Q: What does r2SCAN meta-GGA give for a two-dimensional crystal of tetragonal Cu₂VS₄ [P4̄2m] (1L nanosheet) (remark: doubtful: it includes the strain energy of another functional's geometry)?
A: The formation energy is -0.60 eV/atom.

Task: estimate the DFT-LDA result for a neutral Mg vacancy (site 2 of 3) in Mg3Cd2HgS6 [Cm] (36-atom cell, from the pure elements) (remark: doubtful: it includes the strain energy of another functional's geometry).
Answer: defect formation energy 5.84 eV

Task: estimate the MS-PBEl result for cubic AgAl [Fd3̄m].
Answer: electronic density of states near the Fermi level (within about 0.2 eV) 0.289 states/eV per atom

Task: estimate the r2SCAN meta-GGA result for triclinic In₃Bi₃Te₂Se₄ [P1].
Answer: speed of sound (longitudinal, polycrystalline) 2.232 km/s, transverse wave speed cT in a polycrystalline solid 1.158 km/s and Debye temperature from elastic constants 121.0 K

Q: What does r2SCAN meta-GGA give for a neutral Cd-on-Pd antisite defect (CdPd) in tetragonal PdCd [P4/mmm] (palladium-rich, 32 atoms/cell)?
A: The defect formation energy is 2.11 eV.

Task: estimate the r2SCAN meta-GGA result for a substitutional Y impurity at the Hf site (YHf) (10-fold site) in monoclinic Hf₂PtGa₂ [C2/m] (1 in every 12 substituted).
Answer: substitutional energy -0.17 eV

Task: estimate the HISS result for a monoclinic ordered Mg₀.₅Cd₀.₅S₀.₂₅Te₀.₇₅(010) slab [Cm] (4.4 Å slab).
Answer: calculated band gap Eg 3.62 eV

Q: What does PET-OMat-S (machine-learned potential) give for a tetragonal CaLa₂As₂(100) slab [P4/mbm] (4.0 Å slab)?
A: The E_surf is 1.01 J m-2.

Q: What does rev-vdW-DF2 give for tetragonal ordered Ta₂Ge₀.₅Si₀.₅ [P4/mcc] (remark: doubtful: it includes the strain energy of another functional's geometry)?
A: The formation energy is -0.37 eV/atom.

Q: What does DFT (PBEsol) give for a rhombohedral HNiOCl(010) slab [R3m] (9.7 Å slab) (remark: doubtful: the result may have an error that comes from the set-up or the analysis)?
A: The largest atomic spin magnetic moment is 1.537 μB.

Q: What does DFT (PBEsol) give for monoclinic PbN₃Br [P2₁/m]?
A: The Debye temperature from elastic constants is 227.0 K.

Task: estimate the r2SCAN+SOC result for Ta substituting for W in WP2 [C2/m] (1 in 12) (remark: doubtful: it includes the strain energy of another functional's geometry).
Answer: substitutional energy -0.91 eV

Q: What does r2SCAN+D3(BJ) give for W substituting for Re in LiBa2ReN4 [P21/m] (1 in 4)?
A: The net spin magnetic moment per cell is 1 μB and the largest atomic spin magnetic moment is 0.482 μB.

Q: What does r2SCAN+rVV10 give for NbRhNi4 [F-43m] (remark: doubtful: a missing or small moment may come from starting with too little spin, or none)?
A: The electronic density of states near the Fermi level (within about 0.4 eV) is 1.090 states/eV per atom.

Q: What does r2SCAN+D3(BJ) give for a neutral Li-on-Te antisite defect (LiTe) in monoclinic Li₃HTeO₄ [P2₁/m] (36-atom host supercell)?
A: The calculated widest DOS gap near the Fermi level EF is 2.131 eV and the calculated E_LUMO − E_HOMO is 1.397 eV.

Task: estimate the r2SCAN+rVV10 result for a two-dimensional crystal of monoclinic ZrPt₂S₂Se₄ [Cm] (2L) (remark: doubtful).
Answer: conduction band minimum below the vacuum level 4.93 eV

Q: What does DFT (PBEsol) give for tetragonal MgIrZn₂ [I4̄m2]?
A: The frequency of the lowest Γ-point optical mode (negative values denote imaginary frequencies) is 116.8 cm^-1.

Q: What does HSE03 give for a substitutional Mg impurity at the Ga site (MgGa) in Mo₂GaC MAX phase [P6₃/mmc] (1 in every 8 substituted)?
A: The electronic density of states near the Fermi level (within about 0.4 eV) is 0.454 states/eV per atom.

Task: estimate the HSE06 hybrid DFT result for tetragonal Ta₄CoSi [P4/mcc] (remark: doubtful: it includes the strain energy of another functional's geometry).
Answer: formation energy -0.38 eV/atom

Task: estimate the WC result for a hexagonal ScAuGa(112̄0) slab [P6₃/mmc] (8.8 Å slab).
Answer: electronic density of states near the Fermi level (within about 0.2 eV) 0.678 states/eV per atom

Task: estimate the rVV10 result for MgVI4 [P2/m].
Answer: frequency of the lowest Γ-point optical mode (negative values denote imaginary frequencies) 64.03 cm^-1

Task: estimate the r2SCAN meta-GGA result for a cubic NiCd₃(111) slab [Pm3̄m] (9.5 Å slab) (remark: doubtful).
Answer: electronic density of states near the Fermi level (within about 0.2 eV) 0.594 states/eV per atom

Task: estimate the HSEsol result for a substitutional Li impurity at the Au site (LiAu) (11-fold site) in trigonal CoAu₂In₂ [P3m1] (1 in every 12 substituted) (remark: doubtful).
Answer: spin polarisation of the electronic states near the Fermi level -16.74 % and net spin magnetic moment per cell 11.63 μB

Q: What does HISS give for the (001) surface of MgSnSi2O6 [C2/c] (5.1 Å film) (remark: doubtful: it includes the strain energy of another functional's geometry)?
A: The E_surf is 0.65 J m-2.